Computed values

Ni3Ge(111) [Pm-3m]/ZrSe2(0001) [P-3m1] interface by r²SCAN+rVV10 → minimum distance across the interface d_min 2.39 angstrom, interfacial dipole energy -0.23 eV
InGaAs2(112) [P-4m2] [zincblende (110)] with a CdSnAs2(110) [I-42d] overlayer, coincidence cell 3 by r²SCAN+rVV10 (remark: not checked against measurements) → barrier height for holes going from CdSnAs2 to InGaAs2 -0.04 eV, barrier height for electrons going from InGaAs2 to CdSnAs2 -0.27 eV